Formula	Space group	System	Functional	Heat of formation [eV per atom]	experiment
YZnGaO$_{4}$	P31m	-	r2SCAN	-2.6	-
K2O	Fddd	-	r2SCAN	-1.0	K2O (antifluorite, Fm-3m): formation enthalpy -363.2 kJ/mol (298 K)
ordered In$_{0.6}$Al$_{0.4}$N	Cmc2$_{1}$	-	r2SCAN	-0.7	-
V$_{12}$O$_{29}$	P1	-	r2SCAN	-2.5	-
Ag$_{2}$OF$_{2}$	I-4m2	-	r2SCAN	-0.8	-
Ba3ScInN4	P4/nmm	-	r2SCAN	-0.8	-
BaMg$_{2}$Sn	P4/nmm	-	r2SCAN	-0.5	-
WMo$_{4}$ReC$_{6}$	P-62m	-	r2SCAN	-0.2	-
C$_{5}$HB$_{2}$N$_{2}$	R-3m	-	r2SCAN+rVV10	-0.6	-
BiTiSiO$_{5}$	C2/c	-	r2SCAN+U+rVV10	-2.6	-
Al$_{2}$RuO$_{5}$	Pnna	-	r2SCAN	-2.3	-
GaZr$_{3}$N$_{5}$	P2$_{1}$/m	spin-restricted	r2SCAN	-1.5	-
MnPd	P4/mmm	-	r2SCAN	-0.4	-
GeW$_{2}$O$_{7}$	P-1	-	r2SCAN+U+rVV10	-2.0	-
Ba$_{2}$OsO$_{3}$N	Immm	-	r2SCAN	-1.9	-
PdIn$_{2}$Se$_{4}$	P-1	-	r2SCAN+rVV10	-0.5	-